{"formula": "Hf10C6As5", "sg": "P63/mmc", "case": "(0001) surface", "xc": "r²SCAN", "electron work function [eV]": 5.2}
{"formula": "ZrThO₄", "sg": "No. 13", "xc": "r²SCAN", "modulus of elasticity in shear [GPa]": 73, "elastic modulus (E) [GPa]": 191}
{"formula": "AlMg₂CuTe₄", "sg": "No. 82", "xc": "HSEsol", "calculated energy band gap [eV]": 2.5}
{"formula": "BeSe", "sg": "No. 12", "xc": "r2SCANh", "net spin moment [Bohr magnetons per atom]": 0.0}